First-principles data

Hf substituting for one Nb atom at a depth of 3.3 Å in Si-terminated NbSi2(10-12) / RPBE on rescaled rev-vdW-DF2 geometries (remark: the same calculation in rev-vdW-DF2 missed its lab check on pure metals) / energy to replace one niobium atom with hafnium using the elemental solids as reservoirs: 0.24 eV / impurity segregation energy, E(this site) − E(same site type 4.1 Å deep): -0.09 eV